* magnesium metasilicate post-perovskite (Cmcm), selenium at the magnesium position (SeMg), 25% Se doping: HSE06 length of lattice vector a 2.761 angstrom, unit cell dimension b 10.21 angstrom, c-axis lattice parameter 6.671 angstrom, mean dopant-site bond length (CN = 8) 2.433 angstrom, volume change per atom 11.90 %
* SeSnSrTe (Pmm2): r2SCAN length of lattice vector a 4.470 angstrom, unit cell dimension b 6.323 angstrom, c-axis lattice parameter 4.767 angstrom
* Ca2Ga7SrZn2 (R-3m): PBEsol length of lattice vector a 5.597 angstrom, average nearest-neighbor distance around Zn (CN = 6) 2.667 angstrom, average nearest-neighbor distance around Ga (CN = 6) 2.730 angstrom
* MgCd5Te6 (P-4m2), Sb substituting for Te (site 1 of 3), 1 in 12: r2SCAN length of lattice vector a 4.582 angstrom, c-axis lattice parameter 19.96 angstrom, mean dopant-site bond length (CN = 4) 2.795 angstrom, volume change per atom -0.240 %
* tantalum ditelluride, niobium at the tantalum position (NbTa) in a sheet, substitution level 1/12: r2SCAN (remark: doubtful: the cells may differ in a second way, such as a distortion that only some of them made, so their differences needn't come from the stated change) length of lattice vector a 3.705 angstrom, z_max − z_min of the atomic positions 3.818 angstrom, mean dopant-site bond length (CN = 6) 2.836 angstrom, per-atom area change ΔA/A_0 -0.242 %
* Mg3RhZn8 (R3m), Sn substituting for Zn (site 3 of 4), 3.12% Sn: r2SCAN length of lattice vector a 5.064 angstrom, c-axis lattice parameter 24.74 angstrom, mean dopant-site bond length (CN = 12) 2.819 angstrom, volume change per atom 1.801 %
* La2Ni4P3 (I-4m2): r2SCAN length of lattice vector a 3.981 angstrom, c-axis lattice parameter 18.54 angstrom
* Al12Mn (Im-3): r2SCAN length of lattice vector a 7.413 angstrom [experimental value: a = 7.5 Å (1/0 cubic approximant)]
* Cd3Hg5Te8 (Cm), bismuth at the tellurium position (BiTe) (site 6 of 8), substitution level 1/16: r2SCAN length of lattice vector a 30.66 angstrom, unit cell dimension b 4.633 angstrom, c-axis lattice parameter 8.037 angstrom, mean dopant-site bond length (CN = 4) 2.846 angstrom, volume change per atom 0.323 %
* BaLaAgS3 (Cmcm), Br substituting for S (5-fold site), 1 in 18: r2SCAN length of lattice vector a 4.261 angstrom, unit cell dimension b 13.87 angstrom, c-axis lattice parameter 10.82 angstrom, mean dopant–nearest-neighbour distance 2.862 angstrom, volume change per atom 0.729 %
* AlB2Ir5Mg2 (P4/mbm), cobalt at the iridium position (CoIr) (4-fold site), substitution level 1/20: r2SCAN length of lattice vector a 9.352 angstrom, c-axis lattice parameter 2.917 angstrom, mean dopant-site bond length (CN = 4) 2.159 angstrom, volume change per atom -0.846 %
* Ge8SSe7 (Pm), Ga substituting for Ge (site 4 of 6), 12.5% Ga: r2SCAN+rVV10 length of lattice vector a 4.683 angstrom, unit cell dimension b 7.436 angstrom, c-axis lattice parameter 10.59 angstrom, mean dopant-site bond length (CN = 3) 2.557 angstrom, volume change per atom -1.683 %